Simulation summary

AlBN2 [P3m1], -1% (0001) biaxial strain by DFT-PBE => hole mass (harmonic mean over directions) 0.849 m_e
InGaAlP3 [P3m1], +2% biaxial (0001) strain at constant perpendicular cell length by DFT-PBEsol => hole mass (harmonic mean over directions) 0.207 m_e, energy relative to the unstrained cell 9.638 meV/atom, mean in-plane stress, positive in tension 3.452 GPa
Al4P3N [P-43m] by DFT-PBEsol => hole mass (harmonic mean over directions) 0.402 m_e
Li4TaBiNb2O12 [R3], -1.5% uniaxial strain along [0001] by r2SCAN+D3(BJ) (remark: doubtful) => hole mass (harmonic mean over directions) 3.005 m_e
In3AlN4 [C2/m] by GLLB-SC => hole mass (harmonic mean over directions) 1.000 m_e
Pb2TiSnO6 [P4/mmm], on the lattice of Ba2TiSnO6 by DFT-PBE (remark: doubtful) => hole mass (harmonic mean over directions) 1.524 m_e
Sc2InGaO6 [R3], shear strain of +3% between the [0001] and [11-20] directions by DFT (LDA) (remark: doubtful) => hole mass (harmonic mean over directions) 1.832 m_e
defect chalcopyrite HgGa2S4 [I-4], +2% uniaxial strain along [001] by PBE+D3(BJ) => hole mass (harmonic mean over directions) 0.402 m_e
Zn2GaAl3O8 [Cm] by mBJ (remark: doubtful) => hole mass (harmonic mean over directions) 1.911 m_e
GaAl3P3As [R3m] by r2SCAN+D3(BJ) => hole mass (harmonic mean over directions) 0.322 m_e
CsSnClIBr [P4/mmm], -2.4% [100] uniaxial strain by DFT-PBE => hole mass (harmonic mean over directions) 0.050 m_e, uniaxial stress, positive in tension -0.990 GPa
Li2NbBiO6 [R3], -1% uniaxial strain along [0001] by LAK => hole mass (harmonic mean over directions) 2.044 m_e